Computed values

compound, space group, method, lattice constant a [Å], density [g/cm³], mean distance to the nearest neighbour [Å], measured
vacancy-ordered double perovskite Rb2SnBr6, Fm-3m, r2SCAN, 10.75, 4.110, 2.884, "a = 10.6 Å (J1_1 (K2PtCl6 type), diffraction)"